First-principles data

Within MS-B86bl, CuAsSe4 (I41md) (remark: doubtful: it includes the strain energy of another functional's geometry) is found to have a total energy with respect to the C2/m structure of 151.0 meV atom⁻¹.